| Formula | Symmetry | Case | Theory | Remark | Result | experiment |
|---|---|---|---|---|---|---|
| K2AgMnBr6 | C2/m | no spin | LDA | doubtful: it includes the strain energy of another functional's geometry | total energy relative to the ferromagnetically initialized calculation 1435 meV per Mn atom | - |
| La4Zn2Ga | R-3m | - | r2SCAN+SOC | - | ΔH_f -0.3 eV/atom | - |
| hcp Rb | P63/mmc | - | PBEsol | - | aggregate compressional wave velocity V_P 1.536 km/s; shear sound speed (polycrystalline) 0.654 km/s; Debye temperature Θ_D from the average sound velocity 49.74 K | Rb (Im-3m): Debye temperature 56 K (low temperature); Rb (bcc, Im-3m): longitudinal speed of sound 1430 m/s, or 1.43 km/s (293 K), transverse speed of sound 770 m/s |
| Ni2AgAl3 | P3m1 | - | MACE-MPA-0 (machine-learned potential) | - | ΔH_f -0.2 eV/atom | - |